First-principles data

r²SCAN + one-dimensional multiphonon theory with HSE06 coupling predicts that the vacancy–Al complex (V(O)–Al(Zn)) in monoclinic InGaZnO₄ in P2/m (ordered cations, at the O site with nearest neighbours 3 In + 1 Zn (d_avg = 2.12 Å), spin moment 0 μB in the +3 charge state and 1 μB in the +2 charge state) (remark: one charge is never the lowest (negative U); the pair isn't bound at some charges; the repulsion is overstated; such values missed their lab check badly, and real capture can be far faster) has a hole-capture cross section of the +2 charge state at 300 K, direct multiphonon process of 6.5e-24 cm².